First-principles data

non-crystalline SiO2 with 4.1 surface OH groups per square nanometer, reaction C8H11O2Si* + H* → C6H6 + C2H6O2Si* at a full inhibitor layer of trimethoxy(phenyl)silane (bound by SiPh(OMe)3 + H* → SiC8H11O2* + CH4O; 2.1 per nm²), 1.45 nm² cell by r2SCAN+rVV10 (remark: one patch of a glass that a learned potential made; the slab has a lower form) → QTAIM charge of the reacting O atom at the transition state -1.56 e, QTAIM charge of the reacting H atom at the transition state 0.20 e, QTAIM charge of the reacting Si atom at the transition state 3.21 e, QTAIM charge of the reacting C atom at the transition state -0.45 e